Relaxed structures from a DFT study of SiH4 adsorbed on Co/Si-terminated CoSi(100) precovered with 3.2 Me-amd per nm²

They can include metastable forms and reference structures, such as a clean host or a free molecule. Learned potentials proposed many of the starting structures, and made any amorphous part.

A slab (C20Co64H49N10Si65), relaxed in rev-vdW-DF2 with the first 64 atoms held:
208
Lattice="12.4992 0 0 0 12.4992 0 0 0 27.5" pbc="T T F"
Co 0 2.219 6
Co 6.25 2.219 6
Co 3.125 5.344 6
Co 9.374 5.344 6
Co 0 8.469 6
Co 6.25 8.469 6
Co 3.125 11.594 6
Co 9.374 11.594 6
Si 0.983 0 6.055
Si 7.232 0 6.055
Si 4.107 3.125 6.055
Si 10.357 3.125 6.055
Si 0.983 6.25 6.055
Si 7.232 6.25 6.055
Si 4.107 9.374 6.055
Si 10.357 9.374 6.055
Si 4.687 0.58 6.874
Si 10.937 0.58 6.874
Co 2.468 1.562 6.929
Co 8.718 1.562 6.929
Si 1.562 3.704 6.874
Si 7.812 3.704 6.874
Co 5.593 4.687 6.929
Co 11.842 4.687 6.929
Si 4.687 6.829 6.874
Si 10.937 6.829 6.874
Co 2.468 7.812 6.929
Co 8.718 7.812 6.929
Si 1.562 9.954 6.874
Si 7.812 9.954 6.874
Co 5.593 10.937 6.929
Co 11.842 10.937 6.929
Co 4.687 2.468 8.21
Co 10.937 2.468 8.21
Co 1.562 5.593 8.21
Co 7.812 5.593 8.21
Co 4.687 8.718 8.21
Co 10.937 8.718 8.21
Co 1.562 11.842 8.21
Co 7.812 11.842 8.21
Si 0.58 1.562 8.264
Si 6.829 1.562 8.264
Si 3.704 4.687 8.264
Si 9.954 4.687 8.264
Si 0.58 7.812 8.264
Si 6.829 7.812 8.264
Si 3.704 10.937 8.264
Si 9.954 10.937 8.264
Co 5.344 0 9.138
Co 11.594 0 9.138
Si 3.125 0.983 9.084
Si 9.374 0.983 9.084
Co 2.219 3.125 9.138
Co 8.469 3.125 9.138
Si 0 4.107 9.084
Si 6.25 4.107 9.084
Co 5.344 6.25 9.138
Co 11.594 6.25 9.138
Si 3.125 7.232 9.084
Si 9.374 7.232 9.084
Co 2.219 9.374 9.138
Co 8.469 9.374 9.138
Si 0 10.357 9.084
Si 6.25 10.357 9.084
Co 0.015 2.23 10.419
Co 6.269 2.218 10.423
Co 3.138 5.355 10.422
Co 9.395 5.351 10.425
Co 0.011 8.477 10.423
Co 6.266 8.476 10.422
Co 3.145 11.583 10.415
Co 9.38 11.597 10.419
Si 4.116 3.124 10.483
Si 10.364 3.138 10.484
Si 0.977 6.247 10.498
Si 7.238 6.242 10.502
Si 4.112 9.364 10.5
Si 10.352 9.36 10.502
Si 0.988 12.493 10.469
Si 7.227 12.484 10.489
Si 4.71 0.562 11.317
Si 10.958 0.573 11.278
Co 2.487 1.529 11.264
Co 8.717 1.548 11.313
Si 1.567 3.685 11.293
Si 7.838 3.673 11.33
Co 5.622 4.637 11.323
Si 4.693 6.808 11.292
Si 10.947 6.793 11.342
Si 1.586 9.933 11.307
Si 7.822 9.929 11.329
Co 11.829 10.942 11.337
Co 11.854 4.66 11.362
Co 2.473 7.787 11.355
Co 8.729 7.786 11.363
Co 5.602 10.913 11.356
Co 10.973 2.439 12.575
Co 4.748 2.494 12.59
Co 1.598 5.56 12.591
Co 7.864 5.557 12.592
Co 4.717 8.688 12.6
Co 10.975 8.702 12.613
Co 7.818 11.83 12.606
Co 1.609 11.865 12.571
Si 6.819 1.518 12.812
Si 0.608 1.567 12.807
Si 3.731 4.692 12.831
Si 0.597 7.749 12.804
Si 6.864 7.816 12.846
Si 3.719 10.885 12.788
Si 9.969 10.89 12.819
Si 9.972 4.627 12.854
Co 5.375 6.19 13.337
Si 9.446 0.835 13.374
Si 3.188 0.953 13.389
Co 2.254 3.055 13.36
Si 0.084 10.289 13.415
Co 8.513 2.916 13.546
Co 11.626 6.125 13.505
Co 2.22 9.289 13.496
Co 8.508 9.306 13.491
Co 5.306 12.399 13.523
Si 0.114 4.025 13.644
Si 6.409 4.05 13.604
Si 3.199 7.133 13.619
Si 9.413 7.156 13.633
Si 6.3 10.276 13.636
Co 11.616 12.422 13.554
H 11.736 0.921 14.662
N 6.319 3.883 15.44
H 4.771 5.231 15.438
N 11.844 6.186 15.427
N 2.84 7.044 15.449
N 8.999 7.101 15.44
H 6.271 8.046 15.414
N 2.5 9.321 15.414
N 8.737 9.384 15.422
N 5.867 10.096 15.439
H 2.29 11.394 15.429
H 8.588 11.468 15.446
N 8.37 2.853 15.468
N 12.379 3.94 15.488
H 2.545 4.977 15.508
H 9.14 5.033 15.493
N 5.312 12.335 15.459
H 4.938 1.88 15.577
H 0.813 2.08 15.558
H 10.358 2.273 15.642
H 11.208 8.189 15.578
H 0.423 7.936 15.798
Si 11.877 11.938 15.766
C 11.937 7.507 16.03
C 7.309 3.273 16.125
C 12.079 5.096 16.137
C 2.683 8.219 16.11
C 8.878 8.268 16.112
C 5.914 8.811 16.119
C 2.409 10.573 16.144
C 5.534 11.214 16.125
C 4.874 0.998 16.221
C 5.277 4.573 16.163
C 2.579 5.831 16.201
C 8.907 5.858 16.174
H 11.896 10.483 16.205
C 8.73 10.643 16.156
C 9.453 2.284 16.255
C 0.436 2.834 16.261
H 4.912 8.502 16.447
H 0.633 12.491 16.371
H 3.816 0.888 16.538
H 7.88 5.71 16.547
H 9.233 1.246 16.561
H 4.524 3.883 16.585
H 1.607 5.905 16.696
H 3.311 10.769 16.735
H 9.674 10.797 16.694
H 10.844 12.498 16.704
H 1.545 10.578 16.824
H 12.197 2.353 16.924
H 1.298 3.152 16.877
H 7.913 10.692 16.892
H 5.673 5.215 16.972
H 3.331 5.637 16.982
H 9.597 5.812 17.031
H 6.581 8.819 16.991
H 5.487 1.168 17.12
H 11.81 7.519 17.125
H 9.665 2.874 17.165
C 7.21 3.127 17.624
C 12.015 5.035 17.648
C 2.675 8.211 17.621
C 8.919 8.23 17.621
C 5.471 11.196 17.638
H 7.578 2.14 17.939
H 11.356 4.204 17.944
H 6.18 3.239 17.977
H 3.346 7.442 18.024
H 8.193 7.502 18.012
H 9.913 7.912 17.971
H 1.659 7.994 17.994
H 2.971 9.181 18.032
H 5.429 10.18 18.043
H 4.603 11.752 18.015
H 7.828 3.882 18.139
H 0.497 4.833 18.103
H 11.621 5.955 18.088
H 8.707 9.205 18.067
H 6.367 11.688 18.054

A slab (C20Co64H49N10Si65), relaxed in rev-vdW-DF2 with the first 64 atoms held:
208
Lattice="12.4992 0 0 0 12.4992 0 0 0 27.5" pbc="T T F"
Co 0 2.219 6
Co 6.25 2.219 6
Co 3.125 5.344 6
Co 9.374 5.344 6
Co 0 8.469 6
Co 6.25 8.469 6
Co 3.125 11.594 6
Co 9.374 11.594 6
Si 0.983 0 6.055
Si 7.232 0 6.055
Si 4.107 3.125 6.055
Si 10.357 3.125 6.055
Si 0.983 6.25 6.055
Si 7.232 6.25 6.055
Si 4.107 9.374 6.055
Si 10.357 9.374 6.055
Si 4.687 0.58 6.874
Si 10.937 0.58 6.874
Co 2.468 1.562 6.929
Co 8.718 1.562 6.929
Si 1.562 3.704 6.874
Si 7.812 3.704 6.874
Co 5.593 4.687 6.929
Co 11.842 4.687 6.929
Si 4.687 6.829 6.874
Si 10.937 6.829 6.874
Co 2.468 7.812 6.929
Co 8.718 7.812 6.929
Si 1.562 9.954 6.874
Si 7.812 9.954 6.874
Co 5.593 10.937 6.929
Co 11.842 10.937 6.929
Co 4.687 2.468 8.21
Co 10.937 2.468 8.21
Co 1.562 5.593 8.21
Co 7.812 5.593 8.21
Co 4.687 8.718 8.21
Co 10.937 8.718 8.21
Co 1.562 11.842 8.21
Co 7.812 11.842 8.21
Si 0.58 1.562 8.264
Si 6.829 1.562 8.264
Si 3.704 4.687 8.264
Si 9.954 4.687 8.264
Si 0.58 7.812 8.264
Si 6.829 7.812 8.264
Si 3.704 10.937 8.264
Si 9.954 10.937 8.264
Co 5.344 0 9.138
Co 11.594 0 9.138
Si 3.125 0.983 9.084
Si 9.374 0.983 9.084
Co 2.219 3.125 9.138
Co 8.469 3.125 9.138
Si 0 4.107 9.084
Si 6.25 4.107 9.084
Co 5.344 6.25 9.138
Co 11.594 6.25 9.138
Si 3.125 7.232 9.084
Si 9.374 7.232 9.084
Co 2.219 9.374 9.138
Co 8.469 9.374 9.138
Si 0 10.357 9.084
Si 6.25 10.357 9.084
Co 0.01 2.224 10.421
Co 6.269 2.227 10.424
Co 3.146 5.338 10.412
Co 9.393 5.343 10.42
Co 0.015 8.481 10.418
Co 6.267 8.47 10.424
Co 3.141 11.604 10.422
Co 9.38 11.603 10.427
Si 0.982 0.014 10.488
Si 4.109 3.118 10.498
Si 10.358 3.104 10.508
Si 0.986 6.226 10.475
Si 7.233 6.237 10.483
Si 4.12 9.371 10.485
Si 10.354 9.384 10.476
Si 7.234 12.493 10.51
Si 10.939 0.537 11.338
Si 4.689 0.56 11.294
Si 1.572 3.675 11.318
Si 7.831 3.686 11.321
Co 5.606 4.664 11.348
Si 4.712 6.811 11.321
Si 10.976 6.809 11.293
Co 2.483 7.774 11.268
Co 8.715 7.802 11.309
Si 1.593 9.942 11.275
Si 7.83 9.925 11.342
Co 5.62 10.89 11.331
Co 11.83 10.929 11.348
Co 2.477 1.543 11.354
Co 8.73 1.537 11.371
Co 11.859 4.65 11.355
Co 4.724 2.446 12.592
Co 10.971 2.387 12.607
Co 1.601 5.587 12.58
Co 7.838 5.597 12.591
Co 4.732 8.742 12.598
Co 10.97 8.733 12.572
Co 1.607 11.838 12.571
Co 7.85 11.815 12.617
Si 6.869 1.568 12.84
Si 9.996 4.644 12.785
Si 3.728 4.651 12.788
Si 0.607 7.779 12.764
Si 6.814 7.77 12.803
Si 3.725 10.943 12.832
Si 0.596 1.529 12.853
Si 9.924 10.875 12.874
Co 5.355 12.454 13.343
Si 9.49 7.109 13.356
Si 3.185 7.185 13.398
Co 2.229 9.301 13.377
Si 0.138 10.232 13.4
Co 2.256 3.053 13.463
Co 8.535 3.073 13.468
Co 5.329 6.143 13.522
Co 11.634 6.179 13.471
Si 3.192 0.922 13.636
Si 0.057 4.022 13.614
Si 6.319 4.021 13.605
Co 8.473 9.153 13.589
Si 6.378 10.31 13.613
Co 11.648 12.306 13.571
Si 9.414 0.912 13.688
H 12.127 0.398 14.862
H 6.422 1.797 15.368
N 2.518 3.18 15.384
N 8.784 3.255 15.396
N 5.935 3.823 15.417
N 12.141 3.962 15.439
H 2.003 5.203 15.382
H 8.092 5.222 15.449
N 11.975 6.254 15.392
N 6.242 10.163 15.449
H 4.676 11.507 15.406
N 2.784 0.893 15.461
N 8.979 0.965 15.496
N 5.402 6.065 15.46
H 11.876 8.346 15.519
N 8.218 8.977 15.52
H 2.372 11.345 15.547
H 8.498 11.453 15.54
H 0.284 1.996 15.582
H 4.995 8.101 15.598
H 9.962 7.844 15.729
Si 11.537 11.412 15.691
H 9.793 5.056 15.838
H 0.956 7.668 15.896
H 10.388 10.474 15.87
C 2.494 4.478 16.044
C 8.811 4.585 15.983
C 12.366 7.505 16.023
C 2.701 2.092 16.101
C 8.93 2.172 16.128
C 5.97 2.52 16.06
C 12.149 2.692 16.141
C 5.634 4.937 16.119
C 12.018 5.132 16.099
H 0.199 10.56 16.139
C 5.168 10.847 16.139
H 11.151 2.243 16.186
H 3.509 4.846 16.215
C 4.951 7.213 16.234
C 7.184 9.503 16.156
C 2.434 12.206 16.229
C 8.469 12.31 16.217
H 4.957 2.158 16.28
C 9.13 8.182 16.346
H 4.406 10.147 16.529
H 7.417 12.474 16.515
H 3.895 7.085 16.553
H 1.447 12.326 16.701
H 8.623 7.286 16.751
H 11.399 12.346 16.885
H 6.559 2.52 16.986
H 1.961 4.455 17.006
H 5.53 11.484 16.965
H 3.157 11.975 17.03
H 8.562 4.599 17.056
H 5.558 7.383 17.136
H 12.136 7.559 17.099
H 9.059 12.066 17.117
H 0.057 2.773 17.158
H 9.551 8.763 17.186
C 2.808 2.098 17.609
C 9.049 2.152 17.636
C 5.595 4.909 17.63
C 11.883 5.145 17.605
C 7.075 9.436 17.66
H 3.542 1.354 17.948
H 9.88 1.494 17.931
H 11.28 6.003 17.926
H 3.112 3.077 17.994
H 5.624 3.892 18.031
H 11.387 4.235 17.96
H 4.693 5.403 18.018
H 6.462 5.459 18.035
H 7.374 8.45 18.037
H 6.06 9.641 18.013
H 8.139 1.74 18.102
H 1.844 1.831 18.075
H 9.226 3.145 18.06
H 0.359 5.215 18.115
H 7.755 10.175 18.12

A slab (C20Co64H49N10Si65), relaxed in rev-vdW-DF2 with the first 64 atoms held:
208
Lattice="12.4992 0 0 0 12.4992 0 0 0 27.5" pbc="T T F"
Co 0 2.219 6
Co 6.25 2.219 6
Co 3.125 5.344 6
Co 9.374 5.344 6
Co 0 8.469 6
Co 6.25 8.469 6
Co 3.125 11.594 6
Co 9.374 11.594 6
Si 0.983 0 6.055
Si 7.232 0 6.055
Si 4.107 3.125 6.055
Si 10.357 3.125 6.055
Si 0.983 6.25 6.055
Si 7.232 6.25 6.055
Si 4.107 9.374 6.055
Si 10.357 9.374 6.055
Si 4.687 0.58 6.874
Si 10.937 0.58 6.874
Co 2.468 1.562 6.929
Co 8.718 1.562 6.929
Si 1.562 3.704 6.874
Si 7.812 3.704 6.874
Co 5.593 4.687 6.929
Co 11.842 4.687 6.929
Si 4.687 6.829 6.874
Si 10.937 6.829 6.874
Co 2.468 7.812 6.929
Co 8.718 7.812 6.929
Si 1.562 9.954 6.874
Si 7.812 9.954 6.874
Co 5.593 10.937 6.929
Co 11.842 10.937 6.929
Co 4.687 2.468 8.21
Co 10.937 2.468 8.21
Co 1.562 5.593 8.21
Co 7.812 5.593 8.21
Co 4.687 8.718 8.21
Co 10.937 8.718 8.21
Co 1.562 11.842 8.21
Co 7.812 11.842 8.21
Si 0.58 1.562 8.264
Si 6.829 1.562 8.264
Si 3.704 4.687 8.264
Si 9.954 4.687 8.264
Si 0.58 7.812 8.264
Si 6.829 7.812 8.264
Si 3.704 10.937 8.264
Si 9.954 10.937 8.264
Co 5.344 0 9.138
Co 11.594 0 9.138
Si 3.125 0.983 9.084
Si 9.374 0.983 9.084
Co 2.219 3.125 9.138
Co 8.469 3.125 9.138
Si 0 4.107 9.084
Si 6.25 4.107 9.084
Co 5.344 6.25 9.138
Co 11.594 6.25 9.138
Si 3.125 7.232 9.084
Si 9.374 7.232 9.084
Co 2.219 9.374 9.138
Co 8.469 9.374 9.138
Si 0 10.357 9.084
Si 6.25 10.357 9.084
Co 0.01 2.224 10.422
Co 6.269 2.227 10.424
Co 3.146 5.337 10.413
Co 9.393 5.343 10.42
Co 0.015 8.481 10.418
Co 6.267 8.47 10.424
Co 3.141 11.604 10.421
Co 9.381 11.604 10.427
Si 0.981 0.015 10.487
Si 4.109 3.118 10.498
Si 10.358 3.105 10.509
Si 0.986 6.225 10.476
Si 7.233 6.237 10.483
Si 4.12 9.371 10.485
Si 10.354 9.384 10.476
Si 7.234 12.493 10.51
Si 10.939 0.538 11.338
Si 4.69 0.561 11.293
Si 1.573 3.674 11.32
Si 7.831 3.686 11.321
Co 5.606 4.663 11.348
Si 4.712 6.811 11.321
Si 10.976 6.809 11.292
Co 2.483 7.773 11.268
Co 8.715 7.802 11.308
Si 1.593 9.941 11.275
Si 7.83 9.926 11.342
Co 5.62 10.889 11.33
Co 11.829 10.929 11.347
Co 2.477 1.542 11.354
Co 8.731 1.537 11.371
Co 11.86 4.651 11.355
Co 4.725 2.446 12.592
Co 10.972 2.388 12.609
Co 1.602 5.587 12.582
Co 7.839 5.597 12.591
Co 4.732 8.742 12.597
Co 10.97 8.733 12.571
Co 1.607 11.837 12.568
Co 7.851 11.815 12.618
Si 6.87 1.568 12.841
Si 3.728 4.65 12.79
Si 9.997 4.644 12.785
Si 0.607 7.78 12.763
Si 6.814 7.77 12.803
Si 3.725 10.942 12.83
Si 0.596 1.529 12.852
Si 9.924 10.875 12.874
Co 5.356 12.454 13.342
Si 9.489 7.11 13.356
Si 3.185 7.185 13.398
Co 2.229 9.301 13.377
Si 0.138 10.232 13.4
Co 2.258 3.05 13.467
Co 8.536 3.074 13.468
Co 5.329 6.142 13.523
Co 11.633 6.181 13.47
Si 3.192 0.917 13.631
Si 0.059 4.025 13.618
Si 6.321 4.021 13.605
Co 8.472 9.154 13.588
Si 6.378 10.31 13.612
Co 11.648 12.306 13.57
Si 9.414 0.911 13.689
H 12.13 0.395 14.864
H 6.426 1.798 15.366
N 2.522 3.164 15.39
N 8.792 3.257 15.396
N 5.938 3.824 15.417
N 12.151 3.973 15.445
H 2.048 5.197 15.393
H 8.109 5.227 15.446
N 11.976 6.264 15.389
N 6.24 10.164 15.448
H 4.676 11.51 15.405
N 2.783 0.875 15.455
N 8.985 0.966 15.499
N 5.398 6.064 15.461
H 11.883 8.356 15.484
N 8.215 8.976 15.519
H 2.374 11.326 15.532
H 8.477 11.461 15.548
H 0.247 1.992 15.557
H 4.989 8.1 15.598
H 9.957 7.84 15.727
Si 11.526 11.412 15.69
H 9.802 5.051 15.87
H 10.37 10.483 15.864
C 8.815 4.584 15.99
C 12.344 7.521 16.025
H 0.94 7.678 15.954
C 2.701 2.07 16.102
C 8.945 2.176 16.128
C 5.976 2.521 16.06
C 2.499 4.455 16.064
C 5.632 4.935 16.119
C 12.033 5.147 16.1
H 0.181 10.551 16.139
C 5.167 10.848 16.138
C 12.169 2.706 16.152
C 4.946 7.211 16.234
C 7.182 9.503 16.155
C 2.427 12.186 16.216
C 8.46 12.32 16.223
H 4.964 2.159 16.282
H 11.165 2.285 16.266
H 3.514 4.799 16.283
C 9.126 8.181 16.345
H 4.405 10.149 16.527
H 7.411 12.497 16.523
H 3.889 7.083 16.552
H 1.435 12.303 16.678
H 8.618 7.286 16.751
H 11.394 12.346 16.884
H 6.568 2.521 16.983
H 1.929 4.43 17.003
H 5.529 11.485 16.964
H 3.142 11.955 17.024
H 0.145 2.779 17.141
H 8.542 4.59 17.058
H 5.554 7.382 17.136
H 12.053 7.59 17.085
H 9.049 12.069 17.122
H 9.55 8.761 17.183
C 2.809 2.064 17.61
C 9.082 2.166 17.635
C 5.593 4.904 17.631
C 11.932 5.184 17.609
C 7.072 9.435 17.659
H 3.575 1.347 17.938
H 9.854 1.44 17.93
H 11.216 5.958 17.918
H 3.071 3.049 18.007
H 9.362 3.146 18.035
H 5.579 3.884 18.025
H 11.585 4.226 18.012
H 4.713 5.433 18.023
H 6.484 5.413 18.036
H 7.371 8.449 18.036
H 6.057 9.64 18.012
H 1.859 1.748 18.072
H 8.145 1.853 18.124
H 0.398 5.421 18.084
H 7.752 10.174 18.119

A slab (C20Co64H49N10Si65), relaxed in rev-vdW-DF2 with the first 64 atoms held:
208
Lattice="12.4992 0 0 0 12.4992 0 0 0 27.5" pbc="T T F"
Co 0 2.219 6
Co 6.25 2.219 6
Co 3.125 5.344 6
Co 9.374 5.344 6
Co 0 8.469 6
Co 6.25 8.469 6
Co 3.125 11.594 6
Co 9.374 11.594 6
Si 0.983 0 6.055
Si 7.232 0 6.055
Si 4.107 3.125 6.055
Si 10.357 3.125 6.055
Si 0.983 6.25 6.055
Si 7.232 6.25 6.055
Si 4.107 9.374 6.055
Si 10.357 9.374 6.055
Si 4.687 0.58 6.874
Si 10.937 0.58 6.874
Co 2.468 1.562 6.929
Co 8.718 1.562 6.929
Si 1.562 3.704 6.874
Si 7.812 3.704 6.874
Co 5.593 4.687 6.929
Co 11.842 4.687 6.929
Si 4.687 6.829 6.874
Si 10.937 6.829 6.874
Co 2.468 7.812 6.929
Co 8.718 7.812 6.929
Si 1.562 9.954 6.874
Si 7.812 9.954 6.874
Co 5.593 10.937 6.929
Co 11.842 10.937 6.929
Co 4.687 2.468 8.21
Co 10.937 2.468 8.21
Co 1.562 5.593 8.21
Co 7.812 5.593 8.21
Co 4.687 8.718 8.21
Co 10.937 8.718 8.21
Co 1.562 11.842 8.21
Co 7.812 11.842 8.21
Si 0.58 1.562 8.264
Si 6.829 1.562 8.264
Si 3.704 4.687 8.264
Si 9.954 4.687 8.264
Si 0.58 7.812 8.264
Si 6.829 7.812 8.264
Si 3.704 10.937 8.264
Si 9.954 10.937 8.264
Co 5.344 0 9.138
Co 11.594 0 9.138
Si 3.125 0.983 9.084
Si 9.374 0.983 9.084
Co 2.219 3.125 9.138
Co 8.469 3.125 9.138
Si 0 4.107 9.084
Si 6.25 4.107 9.084
Co 5.344 6.25 9.138
Co 11.594 6.25 9.138
Si 3.125 7.232 9.084
Si 9.374 7.232 9.084
Co 2.219 9.374 9.138
Co 8.469 9.374 9.138
Si 0 10.357 9.084
Si 6.25 10.357 9.084
Co 0.023 2.234 10.419
Co 6.266 2.231 10.415
Co 3.145 5.36 10.426
Co 9.396 5.365 10.427
Co 0.013 8.468 10.427
Co 6.264 8.454 10.424
Co 3.13 11.591 10.424
Co 9.385 11.578 10.417
Si 4.107 3.127 10.489
Si 10.366 3.142 10.484
Si 0.983 6.245 10.5
Si 7.24 6.246 10.507
Si 4.103 9.358 10.48
Si 10.359 9.351 10.501
Si 0.985 12.496 10.495
Si 7.23 12.489 10.468
Si 4.678 0.548 11.289
Si 10.94 0.575 11.26
Co 2.479 1.543 11.341
Co 8.732 1.528 11.275
Si 1.589 3.682 11.331
Si 7.824 3.693 11.285
Si 4.721 6.801 11.336
Co 2.464 7.812 11.348
Si 1.572 9.937 11.333
Si 7.829 9.927 11.314
Co 5.594 10.892 11.276
Co 11.857 10.889 11.324
Co 5.61 4.663 11.355
Co 11.863 4.67 11.356
Si 10.961 6.808 11.35
Co 8.731 7.788 11.373
Co 4.726 2.426 12.567
Co 10.997 2.485 12.57
Co 1.608 5.58 12.605
Co 7.86 5.56 12.611
Co 4.725 8.724 12.599
Co 10.965 8.714 12.626
Co 1.58 11.838 12.597
Co 7.845 11.863 12.571
Si 0.635 1.552 12.837
Si 6.854 1.558 12.795
Si 3.74 4.64 12.802
Si 9.995 4.704 12.848
Si 6.848 7.745 12.818
Si 0.579 7.796 12.834
Si 3.689 10.924 12.827
Si 9.954 10.89 12.779
Co 8.52 3.051 13.34
Co 11.565 12.479 13.312
Si 9.468 0.934 13.406
Si 3.212 7.151 13.439
Si 6.303 10.313 13.39
Co 5.37 12.421 13.353
Co 2.288 3.021 13.497
Co 11.66 6.136 13.527
Co 8.434 9.3 13.519
Si 3.227 0.906 13.638
Si 0.074 3.995 13.611
Si 6.346 3.968 13.582
Co 5.371 6.114 13.559
Co 2.197 9.263 13.576
Si 0.076 10.333 13.579
Si 9.455 7.183 13.655
H 11.966 1.709 15.32
H 6.059 1.637 15.369
N 2.595 3.14 15.414
N 6.06 3.728 15.398
N 12.133 3.783 15.413
H 1.954 5.132 15.422
N 12.454 10.425 15.421
H 10.548 11.255 15.38
N 3.135 0.898 15.496
H 9.325 4.994 15.453
N 5.688 5.995 15.499
N 11.919 6.066 15.464
N 9.061 7.066 15.471
N 8.491 9.305 15.459
N 2.069 9.524 15.495
H 8.172 11.37 15.544
H 5.807 8.07 15.622
H 11.691 8.13 15.594
H 4.065 9.014 15.612
H 3.713 11.409 15.572
C 6.346 2.458 16.047
C 2.579 4.464 16.029
H 3.589 4.901 16.022
C 2.934 2.082 16.129
C 12.04 2.498 16.084
C 5.905 4.849 16.132
C 12.064 4.928 16.124
C 8.751 8.202 16.142
C 1.028 10.025 16.137
C 11.33 11.029 16.117
C 9.065 5.789 16.167
C 12.031 7.3 16.223
C 8.077 10.492 16.195
H 7.425 2.346 16.261
C 5.745 7.21 16.298
C 3.186 9.005 16.26
C 3.622 12.257 16.259
H 0.585 7.492 16.5
H 7.008 10.422 16.488
H 8.067 5.558 16.562
H 2.993 7.955 16.553
H 11.608 11.975 16.615
H 0.419 2.275 16.715
H 11.128 2.444 16.701
H 4.622 12.44 16.698
H 9.23 0.883 16.757
H 6.634 7.227 16.941
H 4.864 7.323 16.95
H 10.902 10.348 16.873
H 5.783 2.339 16.982
H 9.783 5.758 16.996
H 2.199 4.47 17.061
H 8.67 10.664 17.109
H 2.933 11.977 17.071
H 11.431 7.289 17.151
H 3.428 9.587 17.166
C 3.068 2.09 17.634
C 5.963 4.735 17.639
C 12.199 4.891 17.629
C 0.942 10.146 17.639
C 8.741 8.218 17.654
H 0.788 11.195 17.937
H 4.032 1.671 17.957
H 0.079 3.925 17.975
H 5.099 4.154 17.999
H 6.869 4.203 17.968
H 0.389 5.676 17.972
H 7.853 8.733 18.046
H 9.622 8.769 18.027
H 0.073 9.582 18.013
H 2.288 1.449 18.078
H 2.968 3.09 18.064
H 11.234 5.067 18.132
H 5.935 5.709 18.134
H 8.773 7.212 18.084
H 1.83 9.766 18.149
Si 8.958 1.004 18.214
H 7.595 0.485 18.533
H 9.041 2.438 18.625
H 9.97 0.223 18.988
